Calculated properties

sodium lead bismuth selenide (NaPbBiSe$_3$) in Pm was studied in r²SCAN+rVV10, where its energy of formation equals -0.78 eV/atom. Ag13OsO6 in Fm-3c was studied in r2SCAN, where its energy of formation equals -0.33 eV/atom.